Computed values

When an F atom (bonded to C; one of 3 alike) of intact adsorbed CF3COOH on adsorbate-free Ir (111) facet (adsorbate coverage of 0.98 per nm²) is calculated with r2SCAN ΔSCF on r2SCAN+rVV10 geometries (remark: its lab check passed, but had no case like this), the binding energy of the F 1s photoemission line (zero at the Fermi level, calibrated using one measured line) is 686.88 eV.

When substitutional Hf on the Al site at the 180° domain wall lying in the (213̄0) plane of wurtzite AlN (IDB* wall with kinks 2½ cells apart that move as it steps, under +4% biaxial strain transverse to the polar axis, one defect of charge +1 per 83 Å² of wall) is calculated with PBEsol on r2SCAN+rVV10 geometries (remark: not checked against measurements), the domain-wall motion barrier without the defect, for the same wall area is 0.581 eV.

We ran r2SCAN + Boltzmann transport with a constant relaxation time on SnTi₂C MAX phase (at the r2SCAN equilibrium geometry) (remark: this method missed its lab check on Hall coefficients for a constant mean free path; so anisotropic that a polycrystal's value can lie far from the mean) and found that its ordinary low-field Hall coefficient RH for B ∥ a at 295 K (negative for electrons) is -4.01 ×10⁻¹⁰ m³/C, its RH (ordinary, B → 0, B ∥ c, T = 295 K, negative if electron-like) is -1.26 ×10⁻¹⁰ m³/C and its ordinary ⟨RH⟩ (295 K, B → 0, orientation average) is -3.09 ×10⁻¹⁰ m³/C.

When gaseous MoH2F3⁻ (triplet, anion of: trifluorodihydridomolybdenum) is calculated with ωB97X-D3(BJ), the minimum center–ligand bond length r(Mo–H) is 1.672 Å, the longest Mo–H distance from the central atom to a ligand is 1.753 Å, the minimum center–ligand bond length r(Mo–F) is 1.922 Å, the longest Mo–F distance from the central atom to a ligand is 1.968 Å, the min ∠F-Mo-F is 91 degrees and the largest angle subtended at Mo by two F atoms is 171 degrees.

We ran LAK on r2SCAN geometries on an O atom (bonded to 1 In and 3 Zn; 3.52 Å from the defect) at an O vacancy (charge +2; the missing O was bonded to 1 In and 2 Zn; nearest metals In at 2.3 Å, Zn at 2.6 Å, Zn at 2.9 Å, Zn at 2.9 Å and Zn at 3.1 Å) in In-Ga-Zn oxide (amorphous, 1:3:6 metal atomic ratio) (remark: such values missed their lab check; a learned potential made the glass; the sign means little, as η is near 1) and found that its ¹⁷O quadrupolar coupling constant C_Q is -1.58 MHz.

We ran harmonic transition-state theory on RPBE//rev-vdW-DF2 on CN* -> C* + N* on Si-terminated NiSi₂(111) (remark: the surface itself rearranges; a much lower path may exist) and found that its lg(k_fwd/s⁻¹) at 200 °C is -22.2, its lg(k_fwd/s⁻¹) at 300 °C is -16.4 and its lg(k_fwd/s⁻¹) at 400 °C is -12.3.

We ran optB88-vdW//rev-vdW-DF2 on the reaction SiBr2I2* → SiBrI2* + Br* on Si-terminated NbSi2(10-12) (remark: the same calculation in rev-vdW-DF2 missed its lab check; further bonds break past the saddle) and found that its forward barrier Ea,fwd, referenced to the adsorbed reactant is 0.07 eV and its transition-state energy relative to the gas-phase reactant is -0.76 eV.

We ran DFT (r2SCAN) on an O atom (bonded to 2 Ga; to 2 Ga and 1 Zn without the defect; 2.90 Å from the defect) at interstitial H (charge +1; as a hydroxyl; nearest metals Zn at 2.4 Å, Ga at 2.5 Å, Zn at 2.7 Å, Zn at 3.3 Å and Zn at 3.3 Å) in amorphous InGaZnO₄ with a low mass density of 4.75 g cm⁻³ (remark: not checked against measurements; a learned potential made the glass; includes a lasting rearrangement of the glass; without the cell's charged background, about 0.2 eV higher per unit of positive charge; with the core hole its sign may differ) and found that its initial-state contribution to the O 1s binding energy shift from the average over O atoms in the defect-free film is -0.28 eV and its ΔEB(O 1s, initial state) with respect to the same site in the defect-free cell is -0.70 eV.

When the beryllium–magnesium neutral-atom pair in isolation (state: lowest found, energy reference: free atoms) is calculated with scalar-relativistic CCSD(T) (remark: not checked against measurements), the pair interaction energy at an interatomic distance of 2.2 Å is 0.821 eV.

We ran r2SCAN + T-matrix and Boltzmann transport on Si on B's site in BN (F-43m) (charge +1, no free-carrier scattering, 1e20 defects/cm³) (remark: this method missed its lab check on dopants that give free carriers; the defect's scattering is probably a little low) and found that its relative decrease in lattice thermal conductivity κL at 300 K is 38 % and its thermal resistivity increment ΔW (300 K) is 0.75 m K/kW.

When the homogeneous gas-phase silylation step TiBr₄ + SiHCl₃ → Ti(SiCl₃)Br₃ + HBr is calculated with PW6B95-D3(BJ)//ωB97X-D3(BJ) (remark: not checked against measurements), the activation enthalpy at 298 K relative to the separated reactants on the singlet surface is 190.3 kJ mol⁻¹.

We ran r2SCAN ΔSCF on r2SCAN+rVV10 geometries on a surface Ga atom (bonded to 3 N, and to F of the adsorbate; level with the adsorbate-free surface's top heavy atom) beside reacted HF (split into F (on Ga) and H (on N)) on clean GaN(101̄0) (adsorbate coverage of 1.01 per nm²) (remark: its lab check passed, but had no case like this; its calibration, in a metal, may not carry over; other products may be lower) and found that its binding energy Eb of the gallium 2p3/2 level with respect to the vacuum level of the surface without adsorbates (calibrated to one measured line) is 1121.96 eV.

When a single Cl-for-O substitution in amorphous-phase Ga₂O₃ (O site, d(Ga–O) = 1.81, 1.87, 1.92 Å in the defect-free cell) is calculated with HISS (remark: a learned potential made the glass; not checked against measurements; one site in one model), the ΔE for filling V_O with ½Cl₂ (q = 0 → +1, EF = E_CBM, negative if favorable) is 0.76 eV and the ΔE for filling V_O with ½Cl₂ (q = +2 → +1, EF = E_CBM, negative if favorable) is -0.96 eV.

We ran LAK with a full core hole on r2SCAN geometries on an O atom (neighbours Zn at 1.88 Å (which has 4 O), Zn at 1.91 Å (4 O), In at 2.14 Å (6 O)) in amorphous In-Ga-Zn oxide (In:Ga:Zn = 3:1:2) (defect-free, quenched sample 2, 1 eV broadening, energy scale calibrated to ZnO's measured peak) (remark: not checked against measurements; a learned potential made the glass) and found that its absolute height of the 1st of 3 peaks in the oxygen K-edge absorption spectrum is 1.08 Mb, its maximum cross-section σ_max of O K-edge absorption peak 2 of 3 is 0.56 Mb and its O K-edge NEXAFS cross section at the 3rd of 3 maxima is 0.43 Mb.

We ran transition-state theory on HSE06-D3(BJ)//r2SCAN+rVV10 on the etch step (*Si)3Si• + SF4(g) → (*Si)3SiF + SF3(g) (the dangling bond taking F from SF4) on Si(111), with one H on each top Si atom (1.15 nm² cell) (remark: this method missed its lab check on barriers; semilocal DFT tends to lower or remove radicals' barriers) and found that its log10 of the reaction rate per free site in s⁻¹ from the gas phase at 1 Torr and 25 °C is -1.6, its log10 of the reaction rate per free site in s⁻¹ from the gas phase at 1 Torr and 250 °C is -0.2, its log10 of the reaction rate per free site in s⁻¹ from the gas phase at 1 Torr and 600 °C is 0.8, its log₁₀[k(25 °C)/s⁻¹] for reaction from the adsorbed complex is 3.5, its log₁₀[k(250 °C)/s⁻¹] for reaction from the adsorbed complex is 7.6 and its log₁₀[k(600 °C)/s⁻¹] for reaction from the adsorbed complex is 9.8.

We ran r2SCAN + T-matrix and Boltzmann transport on interstitial H in wurtzite BeO (P63mc) (charge +1, no free-carrier scattering, 1e20 defects/cm³) (remark: this method missed its lab check on dopants that give free carriers; the defect's scattering is probably a little low; rough, as an atom is too loosely held to be harmonic) and found that its mean defect-induced phonon scattering rate at 3 THz is 24 ns⁻¹, its mean defect-induced phonon scattering rate at 4 THz is 380 ns⁻¹, its mean defect-induced phonon scattering rate at 6 THz is 90 ns⁻¹, its mean defect-induced phonon scattering rate at 8 THz is 47 ns⁻¹, its mean defect-induced phonon scattering rate at 12 THz is 83 ns⁻¹ and its mean defect-induced phonon scattering rate at 16 THz is 140 ns⁻¹.

When an O atom (bonded to N; one of 2 alike) of gaseous nitric acid (HNO3) (isolated molecule) is calculated with RPBE ΔSCF on r2SCAN+rVV10 geometries, the O 1s BE (vs. E_vac, one-point calibration to experiment) is 540.37 eV and the O 1s XPS peak shift in binding energy, referenced to O with 2 bonded H neighbours in H₂O vapour is 0.47 eV.

When the band of the antisymmetric C-H stretch of CH3 bonded to Si (6 modes per cell) at the reacting site after the step O-H* + SiMe3Cl → O-SiMe3* + HCl on hydroxylated (0001) surface of α-Al₂O₃ at a bridging OH coverage of 15.3 nm⁻² (simulation cell of 1.4 nm²) is calculated with r2SCAN+rVV10 (remark: the product may have lower forms), the ⟨d⟩ of the stretching bonds is 1.094 Å and the Cartesian interatomic force constant along the bond is 30.0 eV/Å².

When the AlCl₃ adsorption complex on clean Pd(111) (coverage 0.95 × 10¹⁴ cm⁻², molecular state) is calculated with RPA@PBEsol//r2SCAN+rVV10 (remark: not checked against measurements; counts from the monomer, though the vapour can be largely dimers), the E_ads (negative for stable adsorption) is -1.76 eV.

When the reaction CH3CHC* → CH2CHC* + H* on Ru(10-11) is calculated with rev-vdW-DF2 (remark: this method missed its lab check), the forward barrier Ea,fwd, referenced to the adsorbed reactant is 0.26 eV.

When the gas-phase dissociative electron attachment e⁻ + ZrCp2 → ZrCp⁻ + Cp is calculated with PBE0-D3(BJ)//ωB97X-D3(BJ) (remark: not checked against measurements), the thermodynamic threshold (T = 0 K) is 4.11 eV.

We ran scalar-relativistic LDA on an isolated pair of neutral La and Ir atoms (lowest electronic state found, head-on collision, by centre-of-mass energy) (remark: not checked against measurements; lacks spin-orbit coupling, which matters here) and found that its distance of closest approach at 1 eV is 1.674 Å, its distance of closest approach at 3 eV is 1.646 Å, its distance of closest approach at 10 eV is 1.567 Å, its distance of closest approach at 30 eV is 1.432 Å, its distance of closest approach at 100 eV is 1.223 Å and its distance of closest approach at 300 eV is 1.008 Å.

We ran r2SCAN+rVV10 on a zero-bias MIM junction of FE HfO₂(001) (Pca2_1) with Ta(110) on both sides (8 cation planes thick, bcc Ta strained to fit the film, abrupt single-domain model, polarization counted from cubic fluorite, at the interface that the polarization points toward) (remark: not checked against measurements) and found that its vertical distance between the outermost film cations and the electrode's surface plane is 2.63 Å, its interface-plane rumpling on the electrode side is 0.69 Å, its QTAIM charge per unit area on the closer half of the electrode is 0.78 e/nm², its average Bader charge per O atom in the film's outermost O layer is -1.32 e and its maximum height of the film's O atoms above its outermost cation plane is 1.04 Å.

We ran LAK on r2SCAN geometries on an O atom (bonded to 3 In and 1 Zn; 3.58 Å from the defect) at an O vacancy holding two H (charge 0; as two H on metals; the missing O was bonded to 2 In and 1 Zn; nearest metals In at 2.1 Å, In at 2.1 Å, Zn at 2.2 Å, In at 3.2 Å and Zn at 3.2 Å) in In-Ga-Zn oxide (amorphous, 5:1:3 metal atomic ratio) (remark: such values missed their lab check; a learned potential made the glass) and found that its ¹⁷O quadrupolar coupling constant C_Q is -1.11 MHz.